Simulation summary

rev-vdW-DF2//r²SCAN+rVV10 gives MoCl5 adsorbed on a full inhibitor layer of (dimethylamino)trimethylsilane (bound by SiMe3(NMe2) + H* → SiC3H9* + C2H7N; 2.8 per nm²), less one molecule per cell, on a-SiO2 (4.1 OH/nm²) (surface cell area 1.45 nm²) (remark: not checked against measurements; one patch of a glass that a learned potential made; the slab has a lower form) a molecular adsorption energy (negative if bound) of -0.58 eV.